Computed values

Crystal	Space group	Functional	Volume [Å³/atom]
orthorhombic dimolybdenum carbide	-	PET-MAD-S 1.6 (machine-learned potential)	12
HS	Fm$\bar{3}$m	r²SCAN+rVV10	10